With r²SCAN, we obtain for a substitutional Zr impurity in alpha-protactinium metal (substituted fraction x = 1/32) a ΔE_sub of 0.29 eV.
With MACE-MPA-0+D3(BJ) (machine-learned potential), we obtain for Pb substituting for In (next to 4 P) in tetragonal AgIn3P2Se2 (P-4m2) (substituted fraction x = 1/12) a ΔE_sub of 1.33 eV.